Compound & Space group & Method & Polycrystalline shear modulus in the Voigt-Reuss-Hill approximation [GPa] & Isotropic Young's modulus in the Voigt–Reuss–Hill (VRH) scheme [GPa] \\
\hline
tetragonal Al2 Ta1 Ti1 & No. 123 & PET-OMAD-S (machine-learned potential) & 72.11 & 182.2 \\